Calculated properties

Ti₂Nb₄Ni₅Ru intermetallic in #107
functional: PET-OMat-S (machine-learned potential)
remark: doubtful: the cell and its end members may not have kept one structure
TiNb₂Ru₃–TiNb₂Ni₃ mixing energy (P4/mmm endmembers as reference): 1.730 meV atom⁻¹

Ti2Nb4NiRu5 in I4/mmm
functional: DFT-r2SCAN
remark: doubtful: the cell and its end members may not have kept one structure
TiNb₂Ru₃–TiNb₂Ni₃ mixing energy (P4/mmm endmembers as reference): -9.546 meV atom⁻¹